Computed values

Within HSE06 + spin-orbit coupling, holes in CdSiP2 [I-42d] is found to have a thermoelectric power (TEP) at 900 K with doping of 1e+18 per cubic centimetre of 729 uV/K, a thermoelectric power (TEP) at 900 K with doping of 1e+19 per cubic centimetre of 531 uV/K, a thermoelectric power (TEP) at 900 K with doping of 1e+20 per cubic centimetre of 340 uV/K and a thermoelectric power (TEP) at 900 K with doping of 1e+21 per cubic centimetre of 166 uV/K.

Within r²SCAN + spin-orbit coupling, negative charge carriers (e⁻) in Ag₂CdSiSeS₃ [Cm, #8] is found to have a thermoelectric power (TEP) at 900 K with doping of 1e+18 per cubic centimetre of -435 uV/K, a thermoelectric power (TEP) at 900 K with doping of 1e+19 per cubic centimetre of -244 uV/K and a thermoelectric power (TEP) at 900 K with doping of 1e+20 per cubic centimetre of -92 uV/K.

Within r²SCAN + spin-orbit coupling, p-type carriers in Sr₂AgCuSe₂F₂ [P4̄m2, #115] is found to have a thermoelectric power (TEP) at 900 K with doping of 1e+18 per cubic centimetre of 733 uV/K, a thermoelectric power (TEP) at 900 K with doping of 1e+19 per cubic centimetre of 535 uV/K, a thermoelectric power (TEP) at 900 K with doping of 1e+20 per cubic centimetre of 338 uV/K and a thermoelectric power (TEP) at 900 K with doping of 1e+21 per cubic centimetre of 149 uV/K.

Within HSE06 + spin-orbit coupling, p-type carriers in brannerite-type CdV₂O₆ [C2/m, #12] is found to have a thermoelectric power (TEP) at 900 K with doping of 1e+18 per cubic centimetre of 766 uV/K, a thermoelectric power (TEP) at 900 K with doping of 1e+19 per cubic centimetre of 567 uV/K, a thermoelectric power (TEP) at 900 K with doping of 1e+20 per cubic centimetre of 370 uV/K and a thermoelectric power (TEP) at 900 K with doping of 1e+21 per cubic centimetre of 184 uV/K.